First-principles data

With LAK, we obtain for Li2CuVS4 [P-42m] (remark: doubtful: the cell and its end members may not have kept one structure) a mixing energy relative to Cu3VS4 and Li3VS4 in the P-43m structure of -6.117 meV atom⁻¹.